- MoGeSi (I4mm, no. 107), uniaxially strained by +4.5% along [110], zero transverse strain: DFT-PBE theoretical band-gap energy 0.0 eV
- Sb (Pm-3m, no. 221), external pressure of 1 GPa: DFT-PBE DOS at E<sub>F</sub> 0.482 states/eV per atom, Fermi velocity averaged over the Fermi surface 16.04 10⁵ m/s